Q: What does r2SCAN give for Ba2Pd6BAs (R-3m)?
A: The mean atoms-in-molecules (AIM) charge on Ba is 1.29 e, the mean atoms-in-molecules (AIM) charge on Pd is -0.36 e, the mean atoms-in-molecules (AIM) charge on B is 0.13 e and the mean atoms-in-molecules (AIM) charge on As is -0.55 e.

Task: estimate the r2SCAN result for YScRhIr (#216).
Answer: 4d-projected local density of states at the Fermi level per eV per yttrium atom 0.17, 3d-projected local density of states at the Fermi level per eV per scandium atom 0.17, 4d-projected local density of states at the Fermi level per eV per rhodium atom 0.47 and 5d-projected local density of states at the Fermi level per eV per iridium atom 0.22

Task: estimate the r2SCAN+rVV10 result for Ag3BiSe3 (R3c).
Answer: effective mass of conduction electrons within the a–b plane 0.37 mₑ and electron effective mass m<sub>e</sub>* along the c direction 0.49 mₑ

Q: What does r2SCAN give for RbSbClF3 (P-1)?
A: The electric field gradient V<sub>zz</sub> at Rb is -2.14 ×10²¹ V/m², the η<sub>Q</sub>(Rb) is 0.07, the Rb quadrupolar coupling constant C<sub>Q</sub> (absolute value) is 6.91 MHz, the position of the highest-frequency peak in the rubidium NQR spectrum is 3.46 MHz, the electric field gradient V<sub>zz</sub> at Sb is -31.8 ×10²¹ V/m² and the η<sub>Q</sub>(Sb) is 0.25.

Task: estimate the r2SCAN result for ScAg<sub>2</sub>In<sub>4</sub> (#123).
Answer: hyperbolic spectral bandwidth Δ(ħω) 0.00 eV and average interband ε₂ between 800 and 2500 nm 31

Task: estimate the r2SCAN result for Na<sub>3</sub>Bi<sub>2</sub>NpS<sub>6</sub> (#12).
Answer: magnitude of the spin contribution to the neptunium magnetic moment in the presence of SOC 3.50 μ_B

Q: What does r2SCAN give for SrBiPtO<sub>6</sub> (#149)?
A: The Bi quadrupolar coupling constant C<sub>Q</sub> (absolute value) is 217 MHz, the position of the highest-frequency peak in the bismuth NQR spectrum is 36.1 MHz, the electric field gradient V<sub>zz</sub> at O is -10.6 ×10²¹ V/m², the η<sub>Q</sub>(O) is 0.77, the O quadrupolar coupling constant C<sub>Q</sub> (absolute value) is 6.53 MHz and the position of the highest-frequency peak in the oxygen NQR spectrum is 1.79 MHz.

Task: estimate the r2SCAN+rVV10 result for C<sub>7</sub>H<sub>11</sub>ClCuN<sub>2</sub>O (#2).
Answer: O quadrupolar coupling constant C<sub>Q</sub> (absolute value) 9.12 MHz, position of the highest-frequency peak in the oxygen NQR spectrum 2.51 MHz, electric field gradient V<sub>zz</sub> at Cl 13.6 ×10²¹ V/m², η<sub>Q</sub>(Cl) 0.21, Cl quadrupolar coupling constant C<sub>Q</sub> (absolute value) 26.8 MHz and position of the highest-frequency peak in the chlorine NQR spectrum 13.5 MHz

Q: What does r2SCAN give for AgNb<sub>3</sub>O<sub>8</sub> (#72)?
A: The elastic stiffness C44 is 13.7 GPa, the elastic stiffness C55 is 55.2 GPa and the elastic stiffness C66 is 127 GPa.

Task: estimate the r2SCAN+rVV10 shifted to the HSE06 gap result for C<sub>8</sub>H<sub>7</sub>Br<sub>2</sub>NO (#14).
Answer: lowest photon energy with direct absorption coefficient α<sub>dir</sub> ≥ 1 μm⁻¹ 2.99 eV, calculated absorption onset relative to the band gap 0.06 eV, lowest photon energy with direct absorption coefficient α<sub>dir</sub> ≥ 10 μm⁻¹ 3.22 eV, α at 589 nm (direct transitions only) 0.00 per μm and limiting efficiency of a 0.5-micrometre-thick solar cell based on the direct absorption spectrum 4.3 %

Q: What does r2SCAN give for Y<sub>4</sub>ZnSe<sub>3</sub> (#139)?
A: The plasma frequency is 2.41 eV, the rms Fermi velocity ⟨v_F²⟩^(1/2) is 3.86 ×10⁵ m/s, the λ × ρ<sub>0</sub> is 36.2 ×10⁻¹⁶ Ω m², the minimum plasma energy ħω_p is 2.30 eV, the maximum Drude plasma frequency is 2.62 eV and the ρλ along the most favorable axis is 27.8 ×10⁻¹⁶ Ω m².

Q: What does r2SCAN shifted to the HSE06 gap give for Na<sub>3</sub>Cd<sub>2</sub>AuO<sub>6</sub> (#12)?
A: The lowest photon energy with direct absorption coefficient α<sub>dir</sub> ≥ 1 μm⁻¹ is 3.30 eV, the calculated absorption onset relative to the band gap is 0.38 eV, the lowest photon energy with direct absorption coefficient α<sub>dir</sub> ≥ 10 μm⁻¹ is 3.58 eV, the α at 589 nm (direct transitions only) is 0.00 per μm and the limiting efficiency of a 0.5-micrometre-thick solar cell based on the direct absorption spectrum is 2.0 %.

Q: What does r2SCAN give for Pd<sub>6</sub>PtCu (#123)?
A: The color coordinate L* is 87, the colour parameter a* is 2, the CIE b* is 3 and the CIE 1976 a,b chroma is 4.

Task: estimate the r2SCAN + spin-orbit coupling result for Na2Pd(SO4)2 (P-1).
Answer: spin-orbit-induced spin splitting in the valence band 0.00 meV, valence-band spin-splitting strength α<sub>v</sub> 0.00 eV Å, conduction band spin-splitting energy 0.00 meV and SOC-induced spin-splitting parameter α (conduction band) 0.00 eV Å

Q: What does r2SCAN+rVV10 give for La<sub>2</sub>InBi (#63)?
A: The DOS(E<sub>F</sub>) (with SOC) is 0.43 per eV per atom.

Task: estimate the r2SCAN+rVV10 result for La<sub>2</sub>SiO<sub>4</sub>I<sub>2</sub> (#2).
Answer: effective mass of electrons at an angle of 2° to the crystallographic a axis 5.8 mₑ, effective mass m<sub>n</sub>* for electrons 12° away from the c axis 18 mₑ and effective electron mass at 6° to the b* axis 31 mₑ